cyclo-[C(CH$_{2}$CH$_{3}$)CH$_{2}$CH$_{2}$CH$_{2}$CH$_{2}$] on Al-terminated RuAl(100) was studied in rev-vdW-DF2, where its shortest C-Al distance (adsorbate C, surface Al) equals 2.09 Å and its maximum C-C bond length within the adsorbate equals 1.56 Å.
CH$_{3}$CCHC adsorbed on θ-CuAl$_{2}$(001) with Al termination was studied in rev-vdW-DF2 (remark: the surface itself rearranges), where its shortest C-Al distance (adsorbate C, surface Al) equals 1.99 Å, its maximum C-C bond length within the adsorbate equals 1.51 Å and its internal C-H bond length of the adsorbate equals 1.10 Å.
Cp adsorbed on Al/Ni-terminated NiAl(110) precovered with 12.8 Al per nm² (surface cell area 0.94 nm²) was studied in rev-vdW-DF2, where its shortest C-Al distance (adsorbate C, surface Al) equals 2.29 Å and its C–C bond distance in the adsorbate equals 1.42 Å.
C2H2 adsorbed on Al-terminated γ-TiAl(110) was studied in rev-vdW-DF2, where its shortest C-Al distance (adsorbate C, surface Al) equals 2.04 Å, its shortest C-Ti distance (adsorbate C, surface Ti) equals 2.20 Å, its internal C-H bond length of the adsorbate equals 1.10 Å and its C–C bond distance in the adsorbate equals 1.47 Å.